Simulation summary

Mg16InAl12 in I-43m; DFT (r2SCAN); interband part of Im ε(ω) at a photon energy of 3 eV: 6.2; interband part of Im ε(ω) at a photon energy of 5 eV: 1.1
Hf3Au4 in I4/mmm; DFT (r2SCAN); interband part of Im ε(ω) at a photon energy of 0.5 eV: 19; interband part of Im ε(ω) at a photon energy of 0.75 eV: 19; interband part of Im ε(ω) at a photon energy of 1 eV: 14; interband part of Im ε(ω) at a photon energy of 1.25 eV: 14; interband part of Im ε(ω) at a photon energy of 1.5 eV: 20; interband part of Im ε(ω) at a photon energy of 2 eV: 19
Sc3ZrAl2 in P4/mmm; DFT (r2SCAN); interband part of Im ε(ω) at a photon energy of 0.5 eV: 43; interband part of Im ε(ω) at a photon energy of 0.75 eV: 34; interband part of Im ε(ω) at a photon energy of 1 eV: 34; interband part of Im ε(ω) at a photon energy of 1.25 eV: 29; interband part of Im ε(ω) at a photon energy of 1.5 eV: 24; interband part of Im ε(ω) at a photon energy of 2 eV: 23
Ti8C3N in P63mc; DFT (r2SCAN); interband part of Im ε(ω) at a photon energy of 3 eV: 11; interband part of Im ε(ω) at a photon energy of 5 eV: 9.5
CuAg4 in P4/nmm; DFT (r2SCAN); interband part of Im ε(ω) at a photon energy of 3 eV: 2.1; interband part of Im ε(ω) at a photon energy of 5 eV: 4.1
MgRh2Si2 in I4/mmm; DFT (r2SCAN); interband part of Im ε(ω) at a photon energy of 0.5 eV: 25; interband part of Im ε(ω) at a photon energy of 0.75 eV: 26; interband part of Im ε(ω) at a photon energy of 1 eV: 26; interband part of Im ε(ω) at a photon energy of 1.25 eV: 19; interband part of Im ε(ω) at a photon energy of 1.5 eV: 14; interband part of Im ε(ω) at a photon energy of 2 eV: 22
La2AlSi3 in Imm2; DFT (r2SCAN); interband part of Im ε(ω) at a photon energy of 0.5 eV: 75; interband part of Im ε(ω) at a photon energy of 0.75 eV: 37; interband part of Im ε(ω) at a photon energy of 1 eV: 31; interband part of Im ε(ω) at a photon energy of 1.25 eV: 25; interband part of Im ε(ω) at a photon energy of 1.5 eV: 22; interband part of Im ε(ω) at a photon energy of 2 eV: 16
TaNb3Mo8 in Immm; DFT (r2SCAN); interband part of Im ε(ω) at a photon energy of 0.5 eV: 45; interband part of Im ε(ω) at a photon energy of 0.75 eV: 45; interband part of Im ε(ω) at a photon energy of 1 eV: 44; interband part of Im ε(ω) at a photon energy of 1.25 eV: 38; interband part of Im ε(ω) at a photon energy of 1.5 eV: 32; interband part of Im ε(ω) at a photon energy of 2 eV: 25
CuGaAl in P4/nmm; DFT (r2SCAN); interband part of Im ε(ω) at a photon energy of 3 eV: 18; interband part of Im ε(ω) at a photon energy of 5 eV: 5.5
LaVB4 in P6/mmm; DFT (r2SCAN); interband part of Im ε(ω) at a photon energy of 3 eV: 13; interband part of Im ε(ω) at a photon energy of 5 eV: 10
Nb2CuGa in P4/mmm; DFT (r2SCAN); interband part of Im ε(ω) at a photon energy of 0.5 eV: 63; interband part of Im ε(ω) at a photon energy of 0.75 eV: 45; interband part of Im ε(ω) at a photon energy of 1 eV: 27; interband part of Im ε(ω) at a photon energy of 1.25 eV: 22; interband part of Im ε(ω) at a photon energy of 1.5 eV: 20; interband part of Im ε(ω) at a photon energy of 2 eV: 19
Y2CoRu3Si4 in P-4m2; DFT (r2SCAN); interband part of Im ε(ω) at a photon energy of 3 eV: 9.2; interband part of Im ε(ω) at a photon energy of 5 eV: 7.4
Au3Sn2Sb in C2/c; DFT (r2SCAN); interband part of Im ε(ω) at a photon energy of 3 eV: 9.7; interband part of Im ε(ω) at a photon energy of 5 eV: 5.5
Ta3Te4Se2 in C2/m; r²SCAN+rVV10; interband part of Im ε(ω) at a photon energy of 0.5 eV: 43; interband part of Im ε(ω) at a photon energy of 0.75 eV: 23; interband part of Im ε(ω) at a photon energy of 1 eV: 15; interband part of Im ε(ω) at a photon energy of 1.25 eV: 11; interband part of Im ε(ω) at a photon energy of 1.5 eV: 12; interband part of Im ε(ω) at a photon energy of 2 eV: 11
Ca2LaSe3 in Immm; r²SCAN+rVV10; interband part of Im ε(ω) at a photon energy of 0.5 eV: 0.53; interband part of Im ε(ω) at a photon energy of 0.75 eV: 2.4; interband part of Im ε(ω) at a photon energy of 1 eV: 0.99; interband part of Im ε(ω) at a photon energy of 1.25 eV: 0.73; interband part of Im ε(ω) at a photon energy of 1.5 eV: 0.77; interband part of Im ε(ω) at a photon energy of 2 eV: 1.3
SrAu2ZnSi in I-4m2; DFT (r2SCAN); interband part of Im ε(ω) at a photon energy of 3 eV: 7.5; interband part of Im ε(ω) at a photon energy of 5 eV: 4.6
Ti5NbC3 in C2/m; DFT (r2SCAN); interband part of Im ε(ω) at a photon energy of 0.5 eV: 28; interband part of Im ε(ω) at a photon energy of 0.75 eV: 23; interband part of Im ε(ω) at a photon energy of 1 eV: 23; interband part of Im ε(ω) at a photon energy of 1.25 eV: 21; interband part of Im ε(ω) at a photon energy of 1.5 eV: 18; interband part of Im ε(ω) at a photon energy of 2 eV: 15
Nb3SiN in Cmcm; DFT (r2SCAN); interband part of Im ε(ω) at a photon energy of 3 eV: 16; interband part of Im ε(ω) at a photon energy of 5 eV: 8.9
ScAu2In in P4/mmm; DFT (r2SCAN); interband part of Im ε(ω) at a photon energy of 0.5 eV: 39; interband part of Im ε(ω) at a photon energy of 0.75 eV: 48; interband part of Im ε(ω) at a photon energy of 1 eV: 59; interband part of Im ε(ω) at a photon energy of 1.25 eV: 39; interband part of Im ε(ω) at a photon energy of 1.5 eV: 24; interband part of Im ε(ω) at a photon energy of 2 eV: 14
ScZr4Pd5 in P4/mmm; DFT (r2SCAN); interband part of Im ε(ω) at a photon energy of 3 eV: 5.2; interband part of Im ε(ω) at a photon energy of 5 eV: 12
FeNb3S6 in P6322; DFT (r2SCAN); interband part of Im ε(ω) at a photon energy of 0.5 eV: 11; interband part of Im ε(ω) at a photon energy of 0.75 eV: 6.4; interband part of Im ε(ω) at a photon energy of 1 eV: 5.4; interband part of Im ε(ω) at a photon energy of 1.25 eV: 5.5; interband part of Im ε(ω) at a photon energy of 1.5 eV: 5.7; interband part of Im ε(ω) at a photon energy of 2 eV: 5.5
AgPdTe4 in P2/m; r²SCAN+rVV10; interband part of Im ε(ω) at a photon energy of 3 eV: 6.2; interband part of Im ε(ω) at a photon energy of 5 eV: 4.0
SrRhIrGe2 in P4/nmm; DFT (r2SCAN); interband part of Im ε(ω) at a photon energy of 3 eV: 8.0; interband part of Im ε(ω) at a photon energy of 5 eV: 5.1
Ba2CuSb2 in C2/m; r²SCAN+rVV10; interband part of Im ε(ω) at a photon energy of 0.5 eV: 0.87; interband part of Im ε(ω) at a photon energy of 0.75 eV: 1.3; interband part of Im ε(ω) at a photon energy of 1 eV: 2.5; interband part of Im ε(ω) at a photon energy of 1.25 eV: 5.0; interband part of Im ε(ω) at a photon energy of 1.5 eV: 12; interband part of Im ε(ω) at a photon energy of 2 eV: 15
CaIrZnSn in Cmc21; DFT (r2SCAN); interband part of Im ε(ω) at a photon energy of 3 eV: 9.8; interband part of Im ε(ω) at a photon energy of 5 eV: 6.0
MgAgAl3 in P21/m; DFT (r2SCAN); interband part of Im ε(ω) at a photon energy of 0.5 eV: 119; interband part of Im ε(ω) at a photon energy of 0.75 eV: 80; interband part of Im ε(ω) at a photon energy of 1 eV: 71; interband part of Im ε(ω) at a photon energy of 1.25 eV: 60; interband part of Im ε(ω) at a photon energy of 1.5 eV: 50; interband part of Im ε(ω) at a photon energy of 2 eV: 31
Li2ZnGa in F-43m; DFT (r2SCAN); interband part of Im ε(ω) at a photon energy of 0.5 eV: 40; interband part of Im ε(ω) at a photon energy of 0.75 eV: 19; interband part of Im ε(ω) at a photon energy of 1 eV: 6.3; interband part of Im ε(ω) at a photon energy of 1.25 eV: 3.2; interband part of Im ε(ω) at a photon energy of 1.5 eV: 1.9; interband part of Im ε(ω) at a photon energy of 2 eV: 0.95
MgZnGa2 in Pnma; DFT (r2SCAN); interband part of Im ε(ω) at a photon energy of 3 eV: 16; interband part of Im ε(ω) at a photon energy of 5 eV: 2.9
Hf3ZrRh4 in R-3m; DFT (r2SCAN); interband part of Im ε(ω) at a photon energy of 0.5 eV: 140; interband part of Im ε(ω) at a photon energy of 0.75 eV: 70; interband part of Im ε(ω) at a photon energy of 1 eV: 38; interband part of Im ε(ω) at a photon energy of 1.25 eV: 27; interband part of Im ε(ω) at a photon energy of 1.5 eV: 19; interband part of Im ε(ω) at a photon energy of 2 eV: 14
ZrCoPt2 in P4/mmm; DFT (r2SCAN); interband part of Im ε(ω) at a photon energy of 3 eV: 24; interband part of Im ε(ω) at a photon energy of 5 eV: 8.3
Zr2Co6C in Fm-3m; DFT (r2SCAN); interband part of Im ε(ω) at a photon energy of 3 eV: 28; interband part of Im ε(ω) at a photon energy of 5 eV: 13
Ca4AlSn3 in I4/mcm; DFT (r2SCAN); interband part of Im ε(ω) at a photon energy of 0.5 eV: 1.0; interband part of Im ε(ω) at a photon energy of 0.75 eV: 2.6; interband part of Im ε(ω) at a photon energy of 1 eV: 12; interband part of Im ε(ω) at a photon energy of 1.25 eV: 30; interband part of Im ε(ω) at a photon energy of 1.5 eV: 21; interband part of Im ε(ω) at a photon energy of 2 eV: 19